Computed values

β-Al0.25Ga1.75O3/β-AlIn0.5Ga0.5O3 on β-Ga2O3(−201) was studied in a dielectric-dependent hybrid + SOC (remark: this method failed a lab check: barrier for holes), where its valence band offset E_v(β-Al0.25Ga1.75O3) − E_v(β-AlIn0.5Ga0.5O3) equals -0.251 eV. Within a dielectric-dependent hybrid + SOC, the interface of SrZrO3 with KTaO3 (substrate: SrZrO3(001)) is found to have a valence band offset E_v(SrZrO3) − E_v(KTaO3) of -0.556 eV, a calculated band gap of SrZrO3 of 5.93 eV and a calculated band gap of KTaO3 of 3.53 eV. Within a dielectric-dependent hybrid + SOC, the interface of PbZr0.5Ti0.5O3 with LaScO3 (substrate: KNbO3(001)) is found to have a valence band offset E_v(PbZr0.5Ti0.5O3) − E_v(LaScO3) of 0.960 eV, a calculated band gap of PbZr0.5Ti0.5O3 of 3.14 eV and a calculated band gap of LaScO3 of 6.20 eV. the interface of Sr0.5Ca0.5SnO3 with KTaO3 (substrate: Sr0.5Ca0.5SnO3(001)) was studied in a dielectric-dependent hybrid + SOC, where its valence band offset E_v(Sr0.5Ca0.5SnO3) − E_v(KTaO3) equals -0.514 eV, its calculated band gap of Sr0.5Ca0.5SnO3 equals 4.62 eV and its calculated band gap of KTaO3 equals 3.75 eV. Within HSE06 + SOC, In0.5Al0.5As0.375P0.625/In0.25Al0.3125Ga0.4375As on InP(001) is found to have a valence band offset E_v(In0.5Al0.5As0.375P0.625) − E_v(In0.25Al0.3125Ga0.4375As) of -0.346 eV and a calculated band gap of In0.25Al0.3125Ga0.4375As of 1.11 eV. the interface of Y0.5Bi0.5ScO3 with KTaO3 (substrate: KNbO3(001)) was studied in a dielectric-dependent hybrid + SOC, where its valence band offset E_v(Y0.5Bi0.5ScO3) − E_v(KTaO3) equals 0.910 eV, its calculated band gap of Y0.5Bi0.5ScO3 equals 4.23 eV and its calculated band gap of KTaO3 equals 3.76 eV. Within HSE06 + SOC, Al0.375Ga0.625N/In0.125Al0.875N on AlN(0001) (remark: this method failed a lab check: barrier for holes) is found to have a valence band offset E_v(Al0.375Ga0.625N) − E_v(In0.125Al0.875N) of 0.188 eV. the interface of SrHfO3 with Ba0.5Ca0.5SnO3 (substrate: SrZrO3(001)) was studied in a dielectric-dependent hybrid + SOC, where its valence band offset E_v(SrHfO3) − E_v(Ba0.5Ca0.5SnO3) equals 0.156 eV, its calculated band gap of SrHfO3 equals 6.43 eV and its calculated band gap of Ba0.5Ca0.5SnO3 equals 3.78 eV.